DFT results

Compound & Symmetry & Functional & Density of states N(E) averaged over approximately EF ± 0.4 eV [states/eV per atom] \\
\hline
AgSnGeSe4 & C2 & HSE06 & 0.355 \\